## Σ33 (554)[1-10] symmetric tilt grain boundary in fcc Al
PBEsol + Landauer transport results
remark: the same calculation in r2SCAN missed its lab check
RA product: 0.261 fΩ m²
average probability of electron reflection: 27.7 %
area-normalised Landauer conductance, G/A: 1.062 ×10¹⁵ S/m²

## Nb_Hf in the Ti3AlC(001)–m-HfO2(001)–Ti3AlC(001) capacitor stack, 2.2 Å from the outermost electrode plane at interface 1, site bonded to 6 O, 7.5×10¹³ cm⁻²
r2SCAN meta-GGA results
remark: one site in one model; only its sign was checked against measurements
electron barrier shift (positive for an increase in effective work function): 0.33 eV

## gaseous SnF2(OH)2, name: difluorodihydroxotin
ωB97X-D3(BJ) results
distance from central Sn to ligand F: 1.900 Å
distance from central Sn to ligand O: 1.920 Å
angle subtended at Sn by two F atoms: 105 degrees
smallest fluorine–tin–oxygen angle: 108 degrees
maximum F-Sn-O angle: 112 degrees
angle subtended at Sn by two O atoms: 112 degrees

## cubic diamond (C), substitutional sodium atom, most favourable atomic arrangement for each defect charge
HSE06 hybrid DFT results
defect relaxation volume for q = 0: 10.3 Å³
strain derivative of the formation energy in charge state 0 under tensile biaxial strain in the (001) plane: -534 meV/%
strain derivative of the defect formation energy under uniaxial tension along [110], charge state 0: -264 meV/%